[r²SCAN molecular dynamics] bare Si(100), with buckled dimers (p(2×2)), one impact of a neutral 25 eV Cl atom, incident along the normal, on a line that passes 1.79 Å from Si at the top and 0.84 Å from Si 1.4 Å below the top, slab at 0 K (remark: one trajectory, not a mean): final kinetic energy E_k of the atoms left behind after a 418 fs simulation = 8.48 eV, increase in potential energy at the end of the 418 fs run = 10.11 eV, energy dissipated by the damping representing the surrounding solid by the end of the 418 fs run = 6.27 eV
[optB88-vdW//rev-vdW-DF2] SiH3CH3* → SiH2CH3* + H* on Si-terminated C54-TiSi2(111) with preadsorbed C6H6 at 1.7 nm⁻², slab area 1.82 × 10⁻¹⁴ cm² per cell (remark: the same calculation in rev-vdW-DF2 missed its lab check on clean surfaces' barriers; an adsorbed state may be short-lived): E_TS − E_IS, with the adsorbed reactant as initial state = 0.03 eV
[r²SCAN on HSE06 geometries] o-hafnium oxide (Pca21), complex of a fluorine-on-oxygen substitution and a fluorine-on-oxygen substitution (F_O–F_O), charge +1, spin 1/2, on the O site with 3 Hf at a mean 2.10 Å and the O site with 3 Hf at a mean 2.10 Å, about C1 symmetry, nucleus: F with 3 Hf at 2.14 to 2.31 Å, part of the defect, 2.31 Å from the atom with the most spin (remark: this charge is never the stable one; the electron may be partly the host's own; in a test radical the isotropic part was over 25% off the all-electron value): isotropic part of the fluorine-19 hyperfine coupling = 190 MHz, axial component b of the fluorine-19 hyperfine interaction (A∥ = a_iso + 2b) = 34.8 MHz
[r²SCAN with half a core hole] amorphous indium zinc oxide with an atomic In:Zn ratio of 5:1, O atom (neighbours In at 2.08 Å (which has 5 O), Zn at 2.11 Å (4 O), In at 2.20 Å (5 O), In at 2.36 Å (6 O); 2.85 Å from the defect) at an O vacancy (charge 0; the missing O was bonded to 2 In and 1 Zn; nearest metals Zn at 1.7 Å, In at 2.1 Å, In at 2.5 Å, Zn at 2.7 Å and In at 3.0 Å), broadening = 1 eV, energy calibrated to expt. ZnO peak (remark: such values missed their lab check; a learned potential made the glass; it may ionize in a larger cell): O K-edge XANES onset energy at σ = 0.25 Mb = 531.34 eV, O K-edge XAS centroid (528–548 eV) = 538.11 eV, 1st peak energy in O K-XANES (of 3 peaks) = 533.8 eV, energy of the 2nd of 3 maxima in the oxygen K-edge X-ray absorption spectrum = 538.2 eV, E_peak (O K-edge absorption, peak 3 of 3) = 544.3 eV